HfO2(001) (monoclinic, fluorinated, bridging F: 7.6 nm⁻²), surface Hf atom (bonded to 4 O, 2 F and H; 1.1 Å below the adsorbate-free surface's top heavy atom) beside intact adsorbed B2H6, areal coverage of 0.95 per square nanometer; HSE06 ΔSCF on r2SCAN+rVV10 geometries (remark: its lab check passed, but had no case like this; one of several forms of this termination; the surface is metastable, as it has a lower form; its calibration, in a metal, may not carry over; at best metastable, as a reacted form is lower; less sure for a transition metal in a compound); core-level Hf 4f7/2 binding energy (from the vacuum level of the adsorbate-free surface, calibrated to one measured line): 22.76 eV